Calculated properties

r2SCAN+rVV10 run on Y in place of Hf paired with a vacancy of O at the 180° domain wall on (100) in polar orthorhombic (Pca21) HfO2, with the tetragonal pattern kept and the polar layers in register, charge +1, defect at (0, 0, 0) and (0.25, -0.25, 0.25) of the non-polar parent's cell, 3-fold O site, one defect per 51 Å² of wall, wall moving with oxygen staying in its cation tetrahedron (remark: not checked against measurements; the defect changes its form as the wall passes; a layer can be half reversed, so the wall's places are only nominal; the wall slides freely from some places; the fixed cell favours places midway through a step; depends on the cell's width; uncorrected for its images' field, which can attract the wall) finished: overall DW propagation barrier across the defect site (easier direction) = 0.881 eV, highest overall energy barrier for domain-wall motion past the defect in the harder direction = 1.019 eV
r2SCAN+rVV10 run on Sc in place of Al paired with a vacancy of N at the 180° domain wall on (10-10) in wurtzite AlN, the zigzag inversion boundary IDB*, charge +1, defect at (0.333, 0.667, 0) and (-0.333, 0.333, 0) of the non-polar parent's cell, one defect per 93 Å² of wall, wall moving held flat (remark: not checked against measurements; uncorrected for its images' field, which can attract the wall) finished: overall DW propagation barrier across the defect site (easier direction) = 3.422 eV, highest overall energy barrier for domain-wall motion past the defect in the harder direction = 3.460 eV
HSE06 on r2SCAN+rVV10 geometries run on Mg_Ga complexed with Hf_Ga at the (10-10) wall between 180° domains in wurtzite-structured GaN, IDB* zigzag inversion boundary, net charge 0 on the defect, crystal coordinates (0.333, 0.667, 0) and (-0.333, 0.333, -0.5) in the non-polar parent cell, defect density on the wall 1 per 99 Å², wall moving as a whole flat front (remark: not checked against measurements) finished: overall DW propagation barrier across the defect site (easier direction) = 3.530 eV, highest overall energy barrier for domain-wall motion past the defect in the harder direction = 3.569 eV, pristine-wall migration barrier for the same area of wall = 3.425 eV
r2SCAN+rVV10 run on La_Hf defect at the head-to-tail 90° (011) domain wall in Pca21 Hf0.5Zr0.5O2, a twin that exchanges b and c, by the operation (a,c,b), cations ordered in planes that alternate along a, charge -1, defect at (0, 0, 0) of the non-polar parent's cell, one defect per 75 Å² of wall, wall moving with oxygen staying in its cation tetrahedron (remark: not checked against measurements; the periodic cell distorts the wall's potential step; the wall slides freely from some places; uncorrected for its images' field, which can attract the wall) finished: overall DW propagation barrier across the defect site (easier direction) = 0.299 eV, highest overall energy barrier for domain-wall motion past the defect in the harder direction = 0.479 eV
HSE06 on r2SCAN+rVV10 geometries run on Si in place of Hf paired with a vacancy of O at the 180° domain wall on (010) in polar orthorhombic (Pca21) Hf0.5Zr0.5O2, with the tetragonal pattern kept and the polar layers in register, cations ordered in planes that alternate along c, charge 0, defect at (0, 0, 0) and (0.25, -0.25, 0.25) of the non-polar parent's cell, 3-fold O site, one defect per 53 Å² of wall, wall moving with oxygen staying in its cation tetrahedron (remark: not checked against measurements; the defect partly reverses its neighbours; the wall slides freely from some places; only estimated from the clean wall's barrier) finished: overall DW propagation barrier across the defect site (easier direction) = 1.139 eV, highest overall energy barrier for domain-wall motion past the defect in the harder direction = 1.263 eV
r2SCAN on r2SCAN+rVV10 geometries run on Gd_Hf + V_O complex at the (010)-plane 180° domain wall in Pca2₁ orthorhombic Hf0.5Zr0.5O2, tetragonal displacement pattern kept, polar layers unshifted, cations ordered on alternate (001) planes, +1 charge state, defect at (x, y, z) = (0, 0, 0) and (0.25, -0.25, 0.25) of the nonpolar parent cell, 3-fold O site, areal defect density 1/(53 Å²) on the wall, which moves with no O leaving its cation tetrahedron (remark: not checked against measurements; the wall slides freely from some places; a well on the path isn't counted; uncorrected for its images' field, which can attract the wall) finished: overall DW propagation barrier across the defect site (easier direction) = 0.669 eV, highest overall energy barrier for domain-wall motion past the defect in the harder direction = 0.789 eV
r2SCAN on r2SCAN+rVV10 geometries run on vacant O site at the 180° domain wall lying in the (100) plane of the polar o-phase (Pca2₁) of HfO2, with the tetragonal pattern reversed and the polar layers in register, charge +2, defect at (0.25, 0.25, 0.25) of the non-polar parent's cell, 4-fold O site, one defect per 51 Å² of wall, wall moving with oxygen crossing the cation plane (remark: not checked against measurements; the wall slides freely from some places; uncorrected for its images' field, which can attract the wall) finished: overall DW propagation barrier across the defect site (easier direction) = 0.508 eV, highest overall energy barrier for domain-wall motion past the defect in the harder direction = 0.514 eV
LDA on r2SCAN+rVV10 geometries run on substitutional Y_Hf defect at the (010) 180° domain wall of Pca2_1 Hf0.5Zr0.5O2, with the tetragonal pattern kept and the polar layers in register, cations ordered in planes that alternate along c, at +1% biaxial strain across the polar axis, charge -1, defect at (0, 0, 0) of the non-polar parent's cell, one defect per 53 Å² of wall, wall moving with oxygen staying in its cation tetrahedron (remark: not checked against measurements; uncorrected for its images' field, which can attract the wall) finished: overall DW propagation barrier across the defect site (easier direction) = 0.302 eV, highest overall energy barrier for domain-wall motion past the defect in the harder direction = 0.399 eV
HSE06 on r2SCAN+rVV10 geometries run on two Sc atoms substituting for Ga, paired, at the 180° domain wall on (10-10) in wurtzite GaN, IDB* zigzag inversion boundary, net charge 0 on the defect, crystal coordinates (0.333, 0.667, 0) and (-0.333, 0.333, -0.5) in the non-polar parent cell, defect density on the wall 1 per 99 Å², wall moving as a whole flat front (remark: not checked against measurements) finished: overall DW propagation barrier across the defect site (easier direction) = 3.644 eV, highest overall energy barrier for domain-wall motion past the defect in the harder direction = 3.670 eV, pristine-wall migration barrier for the same area of wall = 3.425 eV
LDA on r2SCAN+rVV10 geometries run on Y_Zr + V_O complex at the (010)-plane 180° domain wall in Pca2₁ orthorhombic ZrO2, with tetragonal displacements inverted across the wall and no slip of the polar layers, giving local Pbca order, defect associate of charge +1 occupying (0, 0, 0) and (-0.25, -0.25, -0.25) in reduced coordinates of the nonpolar parent, 3-fold oxygen site, 54 Å² of wall per associate, wall motion taking oxygen across the cation plane (remark: not checked against measurements; a lower path may be missing; a well on the path isn't counted; uncorrected for its images' field, which can attract the wall) finished: overall DW propagation barrier across the defect site (easier direction) = 0.767 eV, highest overall energy barrier for domain-wall motion past the defect in the harder direction = 1.496 eV
r2SCAN on r2SCAN+rVV10 geometries run on B_Al–O_N complex at the 180° domain wall lying in the (11-20) plane of wurtzite AlN, armchair-type inversion boundary, defect complex of charge +1 at fractional coordinates (0.333, 0.667, 0) and (-0.333, 0.333, 0) of the nonpolar parent phase, one per 107 Å² of wall, flat-wall motion imposed (remark: not checked against measurements; uncorrected for its images' field, which can attract the wall) finished: overall DW propagation barrier across the defect site (easier direction) = 2.613 eV, highest overall energy barrier for domain-wall motion past the defect in the harder direction = 2.829 eV
HSE06 on r2SCAN+rVV10 geometries run on substitutional Sc_Zr defect at the (010) 180° domain wall of Pca2_1 ZrO2, tetragonal motif maintained across the boundary, polar layers not offset, defect with charge -1 at (0, 0, 0) in the paraelectric parent cell, 54 Å² of boundary per defect, boundary motion via O ions shifting inside their own cation tetrahedra (remark: not checked against measurements; the wall slides freely from some places; uncorrected for its images' field, which can attract the wall) finished: overall DW propagation barrier across the defect site (easier direction) = 0.196 eV, highest overall energy barrier for domain-wall motion past the defect in the harder direction = 0.200 eV
PBEsol on r2SCAN+rVV10 geometries run on a vacancy of O at the head-to-tail 90° domain wall on (101) in tetragonal PbTiO3, charge +2, defect at (0, 0.5, 0.5) of the non-polar parent's cell, one defect per 89 Å² of wall (remark: not checked against measurements; the periodic cell distorts the wall's potential step; uncorrected for its images' field, which can attract the wall; a lower bound) finished: overall DW propagation barrier across the defect site (easier direction) = 0.098 eV, highest overall energy barrier for domain-wall motion past the defect in the harder direction = 0.359 eV
r2SCAN+rVV10 run on substitutional N_O defect at the (010) 180° domain wall of Pca2_1 HfO2, with the tetragonal pattern kept and the polar layers in register, at -1% biaxial strain across the polar axis, charge -1, defect at (0.25, 0.75, 0.25) of the non-polar parent's cell, 3-fold O site, one defect per 53 Å² of wall, wall moving with oxygen staying in its cation tetrahedron (remark: not checked against measurements; the wall slides freely from some places; uncorrected for its images' field, which can attract the wall) finished: overall DW propagation barrier across the defect site (easier direction) = 0.466 eV, highest overall energy barrier for domain-wall motion past the defect in the harder direction = 0.467 eV
r2SCAN on r2SCAN+rVV10 geometries run on Si_Hf defect at the head-to-tail 90° (011) domain wall in Pca21 HfO2, b↔c twin, twin operation (a,c,b), charge state 0, defect at (0, 0, 0) in the nonpolar parent cell, wall area 74 Å² per defect, O atoms remain in their cation tetrahedra during wall motion (remark: not checked against measurements; the wall slides freely from some places; only estimated from the clean wall's barrier) finished: overall DW propagation barrier across the defect site (easier direction) = 0.636 eV, highest overall energy barrier for domain-wall motion past the defect in the harder direction = 0.637 eV
PBEsol on r2SCAN+rVV10 geometries run on Al_Zr + V_O complex at the (100)-plane 180° domain wall in Pca2₁ orthorhombic ZrO2, with the tetragonal pattern reversed and the polar layers in register, charge +1, defect at (0, 0, 0) and (-0.25, -0.25, 0.25) of the non-polar parent's cell, 3-fold O site, one defect per 51 Å² of wall, wall moving with oxygen crossing the cation plane (remark: not checked against measurements; the wall slides freely from some places; uncorrected for its images' field, which can attract the wall) finished: overall DW propagation barrier across the defect site (easier direction) = 0.822 eV, highest overall energy barrier for domain-wall motion past the defect in the harder direction = 0.958 eV
r2SCAN+rVV10 run on Sn substituting for Ti at the head-to-tail 90° (101) domain wall in tetragonal PbTiO3, charge state 0, defect at fractional coordinates (0.5, 0.5, 0.5) of the nonpolar parent cell, one defect per 89 Å² of domain wall (remark: not checked against measurements; a lower bound) finished: overall DW propagation barrier across the defect site (easier direction) = 0.195 eV, highest overall energy barrier for domain-wall motion past the defect in the harder direction = 0.195 eV, pristine-wall migration barrier for the same area of wall = 0.043 eV
LDA on r2SCAN+rVV10 geometries run on Al in place of Hf at the 180° domain wall on (010) in polar orthorhombic (Pca21) HfO2, with the tetragonal pattern kept and the polar layers in register, charge -1, defect at (0, 0, 0) of the non-polar parent's cell, one defect per 53 Å² of wall, wall moving with oxygen staying in its cation tetrahedron (remark: not checked against measurements; the wall slides freely from some places; uncorrected for its images' field, which can attract the wall) finished: overall DW propagation barrier across the defect site (easier direction) = 0.488 eV, highest overall energy barrier for domain-wall motion past the defect in the harder direction = 0.490 eV
HSE06 on r2SCAN+rVV10 geometries run on Al in place of Hf at the 180° domain wall on (010) in polar orthorhombic (Pca21) Hf0.5Zr0.5O2, with the tetragonal pattern kept and the polar layers in register, cations ordered in planes that alternate along c, charge -1, defect at (0, 0, 0) of the non-polar parent's cell, one defect per 53 Å² of wall, wall moving with oxygen staying in its cation tetrahedron (remark: not checked against measurements; the wall slides freely from some places; uncorrected for its images' field, which can attract the wall) finished: overall DW propagation barrier across the defect site (easier direction) = 0.481 eV, highest overall energy barrier for domain-wall motion past the defect in the harder direction = 0.482 eV
PBEsol on r2SCAN+rVV10 geometries run on Fe in place of Ti paired with a vacancy of O at the head-to-tail 90° domain wall on (101) in tetragonal PbTiO3, charge +1, defect at (0.5, 0.5, 0.5) and (0.5, 0.5, 0) of the non-polar parent's cell, one defect per 89 Å² of wall (remark: not checked against measurements; the periodic cell distorts the wall's potential step; uncorrected for its images' field, which can attract the wall; a lower bound) finished: overall DW propagation barrier across the defect site (easier direction) = 0.284 eV, highest overall energy barrier for domain-wall motion past the defect in the harder direction = 0.406 eV
PBEsol on r2SCAN+rVV10 geometries run on Sr substituting for Pb at the head-to-tail 90° (101) domain wall in tetragonal PbTiO3, charge state 0, defect at fractional coordinates (0, 0, 0) of the nonpolar parent cell, one defect per 89 Å² of domain wall (remark: not checked against measurements; a lower bound) finished: overall DW propagation barrier across the defect site (easier direction) = 0.071 eV, highest overall energy barrier for domain-wall motion past the defect in the harder direction = 0.072 eV, pristine-wall migration barrier for the same area of wall = 0.047 eV
HSE06 on r2SCAN+rVV10 geometries run on B_Al complexed with Sc_Al at the (11-20) wall between 180° domains in wurtzite-structured AlN, armchair-type inversion boundary, defect complex of charge 0 at fractional coordinates (0.333, 0.667, 0) and (-0.333, 0.333, -0.5) of the nonpolar parent phase, one per 107 Å² of wall, flat-wall motion imposed (remark: not checked against measurements) finished: overall DW propagation barrier across the defect site (easier direction) = 2.123 eV, highest overall energy barrier for domain-wall motion past the defect in the harder direction = 2.219 eV, pristine-wall migration barrier for the same area of wall = 2.017 eV
HSE06 on r2SCAN+rVV10 geometries run on Sc_Al–O_N complex at the 180° domain wall lying in the (21-30) plane of wurtzite AlN, IDB* domain wall, kink-to-kink distance 2½ cells, step carried by the kinks already present, charge +1, two-site defect at (0.333, 0.667, 0) and (-0.333, 0.333, 0) of the nonpolar parent unit cell, planar defect density of 1 per 123 Å² of wall (remark: not checked against measurements; uncorrected for its images' field, which can attract the wall) finished: overall DW propagation barrier across the defect site (easier direction) = 1.708 eV, highest overall energy barrier for domain-wall motion past the defect in the harder direction = 1.766 eV
r2SCAN+rVV10 run on vacant O site at the 180° domain wall lying in the (100) plane of the polar o-phase (Pca2₁) of Hf0.5Zr0.5O2, with the tetragonal pattern reversed and the polar layers in register, cations ordered in planes that alternate along c, charge +2, defect at (0.25, 0.25, 0.25) of the non-polar parent's cell, 4-fold O site, one defect per 51 Å² of wall, wall moving with oxygen crossing the cation plane (remark: not checked against measurements; the wall slides freely from some places; a well on the path isn't counted; uncorrected for its images' field, which can attract the wall) finished: overall DW propagation barrier across the defect site (easier direction) = 0.426 eV, highest overall energy barrier for domain-wall motion past the defect in the harder direction = 0.483 eV